First-principles data

RuAl (space group P4/mmm), under -2.4% of biaxial strain in the (001) plane by PBEsol → cell length a 2.905 Å, lattice constant c 3.050 Å
CdScInO4 (space group R3m) by PBE → cell length a 3.488 Å, lattice constant c 28.19 Å, crystallographic density D$_{x}$ 5.636 g/cm^3, average nearest-neighbour interatomic distance 2.132 Å, separation of the closest pair of atoms 2.015 Å
ZrNCl, S substituting for Cl in a sheet, 1 in 8 by PBEsol → cell length a 3.510 Å, b 4.107 Å, thickness d from the bottommost to the topmost atom 5.657 Å, ⟨d$_{NN}$⟩ (dopant site, 2-fold coordination) 2.592 Å, change in the in-plane area per atom -0.141 %
In$_{2}$Al$_{2}$SbAs$_{3}$ (space group R3m), Pb substituting for Al (next to 1 As and 3 Sb), site fraction 1/8 by PBEsol → cell length a 4.281 Å, lattice constant c 41.99 Å, ⟨d$_{NN}$⟩ (dopant site, 4-fold coordination) 2.827 Å, change in cell volume per atom 2.371 %
ZrMoS4 (space group Cm) by PBE+D3(BJ) → cell length a 11.85 Å, b 3.313 Å, lattice constant c 5.857 Å, crystallographic density D$_{x}$ 4.638 g/cm^3, average nearest-neighbour interatomic distance 2.442 Å, interaxial angle β in the conventional cell 100.7 degrees
Ni2AuSn (space group Cmcm) by PBEsol → cell length a 6.066 Å, b 8.781 Å, lattice constant c 4.280 Å, crystallographic density D$_{x}$ 12.62 g/cm^3, average nearest-neighbour interatomic distance 2.588 Å, separation of the closest pair of atoms 2.581 Å
silicon carbide (space group P-6m2) by PBE → cell length a 3.089 Å, lattice constant c 5.382 Å, crystallographic density D$_{x}$ 2.995 g/cm^3, average nearest-neighbour interatomic distance 1.769 Å, separation of the closest pair of atoms 1.629 Å; vs experiment: SiC (hexagonal, P63mc): density 3.21 g/cm³ (293 K)
CdZnS$_{2}$ (space group P3m1) by PBEsol → cell length a 3.938 Å, lattice constant c 6.529 Å